According to DFT-r2SCAN, θ-CuAl2 with Zn substituted on Cu sites at the (112)[1-10] symmetric tilt grain boundary (one impurity atom per 0.83 nm²) (remark: not checked against measurements) has a lowest segregation energy, referenced to a substitutional site in bulk CuAl2 (negative values favour segregation) of -0.15 eV.